[MACE-MPA-0 (machine-learned potential)] ordered Hf0.5Zr0.5O2 in P-4m2, tetragonal, -1.5% (001) biaxial strain, out-of-plane dimension fixed: lowest optical phonon at the zone centre (negative if imaginary) = 81.16 cm⁻¹
[DFT-PBEsol] Ba2ZnTeO6 in Fm-3m, -1% biaxial strain in the (001) plane: lowest optical phonon at the zone centre (negative if imaginary) = 98.61 cm⁻¹
[PET-OMat-S (machine-learned potential)] ordered PbGe0.5Si2.5 in Cmm2, orthorhombic: lowest optical phonon at the zone centre (negative if imaginary) = 39.23 cm⁻¹
[Stillinger-Weber (force field)] ordered ZnS0.4Se0.4Te0.2 in I-4m2, tetragonal: lowest optical phonon at the zone centre (negative if imaginary) = 54.22 cm⁻¹
[MACE-MPA-0 (machine-learned potential)] NbW2Al6 in C222, orthorhombic: lowest optical phonon at the zone centre (negative if imaginary) = -66.62 cm⁻¹
[PET-OMat-S (machine-learned potential)] ordered Ge0.5SiSn0.5C in Imm2, orthorhombic: lowest optical phonon at the zone centre (negative if imaginary) = 89.56 cm⁻¹
[DFT-PBEsol] LiInO2 in I41/amd, +3.6% biaxial strain in the (001) plane: lowest optical phonon at the zone centre (negative if imaginary) = 134.7 cm⁻¹, mean electronic relative permittivity = 4.577, long-wavelength refractive index (mean over directions) = 2.139, birefringence (extraordinary less ordinary index) = -0.045
[PET-MAD-S 1.6 (machine-learned potential)] BAlAsSb in Pmm2, orthorhombic: lowest optical phonon at the zone centre (negative if imaginary) = 114.2 cm⁻¹
[SevenNet-0 (machine-learned potential)] LaCrO3 (lanthanum chromite) in P6_3/mmc, hexagonal: lowest optical phonon at the zone centre (negative if imaginary) = 68.21 cm⁻¹
[PET-MAD-S 1.6 (machine-learned potential)] rock-salt TaC in Fm-3m, +3% uniaxial strain along [001]: lowest optical phonon at the zone centre (negative if imaginary) = 419.2 cm⁻¹
[MACE-MPA-0 (machine-learned potential)] Nb3Cr2N5 in C2/m, monoclinic: lowest optical phonon at the zone centre (negative if imaginary) = -61.31 cm⁻¹
[DFT (r2SCAN)] YPdGe in F-43m, cubic: lowest optical phonon at the zone centre (negative if imaginary) = 109.2 cm⁻¹
[r2SCAN+rVV10] La2Si2O7 in Fd-3m, -1.6% uniaxial strain along [001]: lowest optical phonon at the zone centre (negative if imaginary) = 40.66 cm⁻¹
[DFT-PBEsol] ordered Ga0.5Al0.5BN2 in R3m, rhombohedral: lowest optical phonon at the zone centre (negative if imaginary) = 135.8 cm⁻¹, mean electronic relative permittivity = 5.119, long-wavelength refractive index (mean over directions) = 2.263, birefringence (extraordinary less ordinary index) = 0.008
[DFT (LDA)] alpha-Ti in P63/mmc, -2.4% biaxial strain in the (0001) plane: lowest optical phonon at the zone centre (negative if imaginary) = 105.5 cm⁻¹
[DFT-PBE] ordered Hg0.5Zn0.5S0.5Se0.5 in R3m, rhombohedral: lowest optical phonon at the zone centre (negative if imaginary) = 34.48 cm⁻¹